InGaZnO₄ (amorphous, low density, 4.75 g/cm³), In atom (bonded to 4 O; to 5 O without the defect; 2.16 Å from the defect) at an O vacancy (charge 0; the missing O was bonded to 3 In and 1 Ga; nearest metals In at 1.6 Å, In at 2.2 Å, In at 2.5 Å, Ga at 2.6 Å and Zn at 3.4 Å)
functional: HSE06 on r2SCAN geometries
remark: such values missed their lab check, which had only other elements; a learned potential made the glass
C_Q(¹¹⁵In): -168 MHz

H₂O + Si(OH)₃(GeH₃) reaction yielding Si(OH)₄ + GeH₄ in water, 1 M undissociated species in pure water, implicit solvent only
functional: ωB97M-V/SMD//B3LYP-D4
remark: checked against only a few measurements
change in Gibbs energy on reaction at 25 °C: -111.5 kJ mol⁻¹
electronic reaction energy: -97.9 kJ mol⁻¹